Calculated properties

We ran r²SCAN on Al replacing Pb (next to 6 Te) in Pb3Sn3SeTe5 (P2/m) (1 in 6) and found that its substitution energy E_sub is 0.88 eV.
We ran DD-RSH-CAM on CoN2O2I (Pnma) and found that its computed widest gap in the density of states around EF is 3.636 eV and its computed energy separation between the highest filled and lowest empty states is 3.636 eV.
We ran HSE on the (010) surface of LaYIrGa (Amm2) (6.2 Å film) and found that its work function Φ is 3.10 eV.
We ran GGA-PBEsol on P replacing S in Na2HSI (P21/m) (1 in 8) (remark: doubtful: differences from other cells or methods may come from unequal k-meshes, smearings or other settings) and found that its largest atomic spin magnetic moment is 0.113 Bohr magnetons.
When a 2D sheet of Hf2PtS3Se3 (Cm) (2 layers) is calculated with r²SCAN+D3(BJ), the cleaving energy is 0.40 J/m^2.
When the (11-20) surface of ordered In0.5Al0.5P0.75As0.25 (P3m1) (10.1 Å film) is calculated with r²SCAN, the IP is 5.64 eV.
When Ca7PbO4Po4 (I-42m) is calculated with r²SCAN, the ΔEf is -2.17 eV per atom.
When Sc2BiS (R-3m) is calculated with r²SCAN+SOC, the average volume per atom is 21.9 Å³ per atom.
When Mg3Y3PtCu2 (P-62m) is calculated with r²SCAN, the ΔEf is -0.47 eV per atom.
We ran r²SCAN on Au replacing Hg (next to 4 Se) in Cs2Hg3Se4 (C2/m) (1 in 12) and found that its net spin magnetization integrated over the cell is 1 Bohr magnetons and its largest atomic spin magnetic moment is 0.199 Bohr magnetons.
When the (001) surface of Ni3Cu4 (C2/m) (5.2 Å film) is calculated with GGA-PBEsol, the work function Φ is 4.59 eV.
We ran r²SCAN on Ca2Ir5B4 (Fmmm) and found that its unit cell dimension a is 5.498 Å, its b-axis lattice constant is 9.821 Å and its length of lattice vector c is 11.27 Å.
We ran r²SCAN on As replacing S (site 4 of 4) in TaSn3S8 (P-3m1) (1 in 24) (remark: doubtful: it includes the strain energy of another functional's geometry) and found that its substitution energy E_sub is 2.16 eV.
When ordered LiAl0.5Ga0.5Te0.5Se1.5 (P1) is calculated with MS1 (remark: doubtful: it includes the strain energy of another functional's geometry), the formation energy referenced to the Pc phases of Li2AlGaTe4 and Li2AlGaSe4 is 10.64 meV per atom.
When ordered WGe0.8Si1.2 (I4mm) is calculated with optB86b-vdW, the electronic density of states near the Fermi level (within about 0.4 eV) is 0.183 states/eV per atom.
When Bi replacing Sb (site 2 of 2) in CaSb (R3m) (1 in 16) is calculated with HSE, the computed energy separation between the highest filled and lowest empty states is 0.062 eV.
We ran TASK on a 2D sheet of Hf2ZrSe4Te2 (Cm) (1 layer) and found that its IP is 5.16 eV.
We ran N12 on Cu2HgSnS4 (Pmn21) (remark: doubtful: it includes the strain energy of another functional's geometry) and found that its ΔEf is -0.26 eV per atom.
When Co replacing Fe (3-fold site) in Fe2SnBiO6 (R3) (1 in 8) is calculated with GGA-PBEsol (remark: not the ground state), the electronic density of states near the Fermi level (within about 0.4 eV) is 0.538 states/eV per atom, the spin polarization around the Fermi energy is -87.50 %, the net spin magnetization integrated over the cell is 35 Bohr magnetons and the largest atomic spin magnetic moment is 3.678 Bohr magnetons.
When Ba7Tl13ZnS14 (R3) is calculated with GGA-PBEsol, the largest atomic spin magnetic moment is 0.303 Bohr magnetons.
We ran GGA-PBEsol on Br replacing Cl (site 2 of 2) in rubidium chloride (RbCl) (R3m) (1 in 14) and found that its substitution energy E_sub is 0.31 eV.
When a neutral Si-on-Ti antisite (next to 3 Ni, 7 Si and 2 Ti) in HfTi3Ni3Si5 (Pm) (24-atom cell) is calculated with r²SCAN (remark: doubtful: a label or description may not fit the structure that was computed), the electronic density of states near the Fermi level (within about 0.4 eV) is 0.540 states/eV per atom.
When FrCrSe2 (R-3m) is calculated with optB86b-vdW+U, the magnetic moment is 0.75 μB per atom.
When a neutral interstitial Li atom in Ba4NiO6 (R-3c) (44-atom cell) is calculated with HSE, the computed widest gap in the density of states around EF is 2.381 eV, the computed energy separation between the highest filled and lowest empty states is 2.381 eV, the net spin magnetization integrated over the cell is 1 Bohr magnetons and the largest atomic spin magnetic moment is 0.924 Bohr magnetons.